First-principles data

| Crystal | Space group | Case | Theory | Remark | Result | observed |
|---|---|---|---|---|---|---|
| Ti₂CuAl | No. 47 | (110) surface, 4.6 Å film | rev-vdW-DF2 | - | density of states N(E) averaged over approximately E_F ± 0.2 eV 1.350 states/eV per atom | - |
| ZrTiSi₄ | No. 22 | (110) surface, 6.4 Å film | optB88-vdW | - | E_vac − E_F 4.18 eV | - |
| In₂B | No. 58 | (001) surface, 3.8 Å film | PBE+D4 | - | density of states N(E) averaged over approximately E_F ± 0.2 eV 0.446 states/eV per atom | - |
| PdNi | No. 166 | - | LDA | - | cell volume per atom 12.4 Å3/atom | - |
| SiGe₃S₈ | No. 5 | point defect v_S⁰ (site 2 of 4), 24-atom cell, from the pure elements | PBE | - | formation energy E_f 1.76 eV | - |
| CdZn₂Te₃ | No. 156 | point defect In_Zn (site 1 of 2), 1 in 8 | HSE03 | - | theoretical highest occupied to lowest unoccupied eigenvalue gap 0.000 eV | - |
| protactinium nitride | No. 225 | point defect v_N⁰, 32-atom cell | r2SCAN | - | density of states N(E) averaged over approximately E_F ± 0.4 eV 0.780 states/eV per atom | - |
| SnGe | F-43m | (110) surface, 4.3 Å film, hydrogen-capped | PBEsol | - | theoretical minimum direct band gap 1.827 eV | - |
| InGa₃Sb₄ | No. 215 | - | PET-MAD-S 1.6 (machine-learned potential) | - | cell volume per atom 30.4 Å3/atom | - |
| In₂GaAlAs₄ | No. 160 | point defect In_As⁰ (next to 4 In), 32-atom cell | PBEsol | doubtful | cell spin magnetic moment 0.192 Bohr magnetons; highest spin moment of any atom 0.015 Bohr magnetons | - |
| gallium(II) telluride | - | point defect Ga_Te⁰ in a sheet, 36-atom cell | r2SCAN | doubtful | E_vac − E_F 4.78 eV | - |
| Mn₉InGa₂ | No. 189 | - | PET-OMat-S (machine-learned potential) | - | cell volume per atom 12.7 Å3/atom | - |
| B1 silver(I) chloride | - | (001) surface, 16.3 Å film | LDA | - | CBM depth below vacuum 5.05 eV | AgCl (Fm-3m): electron affinity 3 eV |
| Ge₃Si₃N₈ | No. 9 | - | MACE-MPA-0+D3(BJ) (machine-learned potential) | - | modulus of rigidity (Hill average) 104.7 GPa; VRH Young's modulus 265.8 GPa; VRH Poisson's ratio 0.270; empirically estimated Vickers hardness 15.80 GPa | - |
| Sc2O3 | R-3c | (0001) surface, 7.1 Å film | revPBE | - | theoretical VBM–CBM gap 4.89 eV | bulk Sc2O3 (Ia-3): band gap 5.9 eV (single crystal) |
| InAl3As4 | Cm | (010) surface, 4.1 Å film | HSE06@PBE | - | theoretical VBM–CBM gap 2.45 eV | - |